Calculated properties

compound & case & method & remark & result \\
\hline
non-crystalline InGaZnO$_{4}$ & H atom (neighbours Ga at 1.77 Å (which has 3 O), In at 1.84 Å (5 O), In at 2.44 Å (5 O); nearest O at 2.32 and 2.41 Å) at an O vacancy holding one H (charge 0; as H on metal; the missing O was bonded to 3 In and 1 Ga; nearest metals Ga at 1.7 Å, In at 2.0 Å, In at 2.3 Å, In at 2.5 Å and Ga at 3.4 Å) & LAK on r²SCAN geometries & not checked against measurements; a learned potential made the glass; this form is never the stable one in HSE06 & ¹H Fermi contact hyperfine coupling 6 MHz; principal ¹H hyperfine coupling constant of least magnitude 4.2 MHz; principal hyperfine parameter A$_{ii}$ of ¹H (second largest in magnitude) 4.8 MHz; principal ¹H hyperfine coupling constant of greatest magnitude 8.9 MHz \\
amorphous In-Ga-Zn-O (In:Ga:Zn = 2:1:1) & H atom (neighbours Zn at 1.63 Å (which has 3 O), In at 2.09 Å (5 O); nearest O at 2.24 and 2.50 Å; H at 1.94 Å) with the most spin in its sphere at an O vacancy holding two H (charge +1; as two H on metals; the missing O was bonded to 1 In, 1 Ga and 1 Zn; nearest metals Zn at 1.7 Å, Ga at 2.0 Å, In at 2.3 Å, Ga at 2.8 Å and Zn at 3.6 Å) & r²SCAN & a learned potential made the glass; the structure isn't a minimum in HSE06; this form is never the stable one in HSE06 & ¹H Fermi contact hyperfine coupling 645 MHz; principal ¹H hyperfine coupling constant of least magnitude 640 MHz; principal hyperfine parameter A$_{ii}$ of ¹H (second largest in magnitude) 647 MHz; principal ¹H hyperfine coupling constant of greatest magnitude 648 MHz \\
gallium zinc oxide (amorphous, 5 Ga per 1 Zn) & H that isn't a hydroxyl's at an O vacancy holding one H (charge 0; with one electron trapped on metals) & LAK on r²SCAN geometries & not checked against measurements; a learned potential made the glass; such forms are almost never the stable ones; some sites may ionize in a larger cell; some sites aren't minima in HSE06 & isotropic part of the hydrogen-1 hyperfine tensor averaged over 21 sites 88 MHz; minimum isotropic ¹H HFCC across 21 sites -2 MHz; isotropic part of the ¹H hyperfine tensor (highest value among 21 sites) 254 MHz; site-to-site variation in the isotropic ¹H hyperfine coupling (1σ, 21 sites) 75 MHz; isotropic ¹H hyperfine coupling (mean over the 3 sites where it's bonded to 1 Ga) 40 MHz; isotropic ¹H hyperfine coupling (mean over the 13 sites where it's bonded to 2 Ga) 98 MHz \\
gallium zinc oxide (amorphous, 1 Ga per 1 Zn) & H atom (neighbours Zn at 1.72 Å (which has 5 O), Zn at 1.81 Å (4 O); nearest O at 2.49 and 2.53 Å) with the most spin in its sphere at interstitial H (charge 0; as H on metal; nearest metals Zn at 1.7 Å, Zn at 1.8 Å, Ga at 3.2 Å, Ga at 3.3 Å and Ga at 3.3 Å) & HSE06 on r²SCAN geometries & a learned potential made the glass; the structure isn't a minimum in HSE06; this form is never the stable one in HSE06 & ¹H Fermi contact hyperfine coupling 864 MHz; principal ¹H hyperfine coupling constant of least magnitude 860 MHz; principal hyperfine parameter A$_{ii}$ of ¹H (second largest in magnitude) 863 MHz; principal ¹H hyperfine coupling constant of greatest magnitude 868 MHz \\
amorphous In-Ga-Zn-O (In:Ga:Zn = 1:3:6) & H atom (neighbours Zn at 1.76 Å (which has 4 O), Zn at 1.81 Å (3 O), Zn at 2.11 Å (4 O); nearest O at 2.32 and 2.52 Å) with the most spin in its sphere at interstitial H (charge 0; as H on metal; nearest metals Zn at 1.8 Å, Zn at 1.8 Å, Zn at 2.1 Å, Zn at 2.4 Å and Ga at 3.0 Å) & r²SCAN & a learned potential made the glass; the structure isn't a minimum in HSE06; this form is never the stable one in HSE06 & ¹H Fermi contact hyperfine coupling 568 MHz; principal ¹H hyperfine coupling constant of least magnitude 567 MHz; principal hyperfine parameter A$_{ii}$ of ¹H (second largest in magnitude) 568 MHz; principal ¹H hyperfine coupling constant of greatest magnitude 571 MHz \\
gallium zinc oxide (amorphous, 1 Ga per 5 Zn) & H atom (neighbours Zn at 1.67 Å (which has 3 O), Zn at 1.78 Å (4 O); nearest O at 2.46 and 2.71 Å) at interstitial H (charge 0; as H on metal; nearest metals Zn at 1.7 Å, Zn at 1.8 Å, Zn at 3.1 Å, Zn at 3.3 Å and Ga at 3.3 Å) & HSE06 on r²SCAN geometries & a learned potential made the glass; the structure isn't a minimum in HSE06; this form is never the stable one in HSE06 & ¹H Fermi contact hyperfine coupling 461 MHz; principal ¹H hyperfine coupling constant of least magnitude 460 MHz; principal hyperfine parameter A$_{ii}$ of ¹H (second largest in magnitude) 460 MHz; principal ¹H hyperfine coupling constant of greatest magnitude 462 MHz \\
amorphous In-Ga-Zn-O (In:Ga:Zn = 1:1:4) & H atom (neighbours Zn at 1.83 Å (which has 4 O), Zn at 2.09 Å (4 O); nearest O at 2.21 and 2.30 Å) with the most spin in its sphere at interstitial H (charge 0; as H on metal; nearest metals Zn at 1.8 Å, Zn at 2.1 Å, Ga at 2.4 Å, Zn at 2.4 Å and Zn at 2.9 Å) & LAK on r²SCAN geometries & a learned potential made the glass; this form is never the stable one in HSE06 & ¹H Fermi contact hyperfine coupling 977 MHz; principal ¹H hyperfine coupling constant of least magnitude 973 MHz; principal hyperfine parameter A$_{ii}$ of ¹H (second largest in magnitude) 978 MHz; principal ¹H hyperfine coupling constant of greatest magnitude 979 MHz \\
amorphous In-Ga-Zn-O (In:Ga:Zn = 1:1:2) & H atom (neighbours Zn at 1.65 Å (which has 3 O), Zn at 2.11 Å (4 O); nearest O at 2.37 and 2.55 Å) with the most spin in its sphere at interstitial H (charge 0; as H on metal; nearest metals Zn at 1.6 Å, Zn at 2.1 Å, Zn at 2.8 Å, Zn at 3.2 Å and In at 3.3 Å) & r²SCAN & a learned potential made the glass; the structure isn't a minimum in HSE06; this form is never the stable one in HSE06 & ¹H Fermi contact hyperfine coupling 720 MHz; principal ¹H hyperfine coupling constant of least magnitude 718 MHz; principal hyperfine parameter A$_{ii}$ of ¹H (second largest in magnitude) 721 MHz; principal ¹H hyperfine coupling constant of greatest magnitude 722 MHz \\